Simulation summary

| Crystal | System | Theory | Minimum Cl(molecule)–Ru(surface) distance [Å] | Minimum Mo(molecule)–Ru(surface) distance [Å] | Vertical distance of the precursor's Mo above the undisturbed layer's highest heavy atom [Å] | Bader charge of the adsorbate [e] |
|---|---|---|---|---|---|---|
| clean Ru(0001) | MoCl5 adsorbed on a full inhibitor layer of (dimethylamino)trimethylsilane (bound by SiMe3(NMe2) → SiC5H14N* + ½ H2; 1.9 per nm²), less one molecule per cell,, A = 1.57 nm² per cell | r2SCAN+rVV10 | 2.42 | 2.43 | -2.4 | -1.32 |